Within r2SCAN+rVV10, Ba4Te3 (I-43d) is found to have an enthalpy of formation of -1.7 eV/atom.
Within r2SCAN+rVV10, B2O4Zn (Ibam, no. 72) is found to have an enthalpy of formation of -2.3 eV/atom.